First-principles data

r²SCAN+rVV10 run on α-cristobalite SiO2(101) with 4.9 single silanols per nm², etch step (*O)2ZrF2 + H2O(g) → (*O)ZrF2(OH)···*OH (H2O adding across the Zr-O back bond; once the site has reacted with 1 HF; Zr in place of the reacting Si atom; the site also has a dative bond to *OH), 1.63 nm² cell (remark: charges from the smooth valence density) finished: total Bader charge of the atoms that came from the gas (at the transition state) = 0.01 e, total Bader charge of the atoms that came from the gas (with the products adsorbed) = 0.03 e
r²SCAN+rVV10 run on β-Si3N4(0001) with NH2 and NH coverages of 6.0 and 6.0 nm⁻², etch step (*N)2(*NH)SiF + HF(g) → (*N)2SiF2···*NH2 (HF adding across the Si-N back bond (to *NH); biaxially strained by -2%), computational cell spanning 1.44 nm² in the surface plane (remark: charges from the smooth valence density) finished: total Bader charge of the atoms that came from the gas (at the transition state) = -0.26 e, total Bader charge of the atoms that came from the gas (with the products adsorbed) = -0.35 e